First-principles data

trigonal Ca₃PbI₈ in P-3m1 | r2SCAN+rVV10 | energy of mixing from PbI2 and CaI2 in the P-3m1 structure 0.532 meV/atom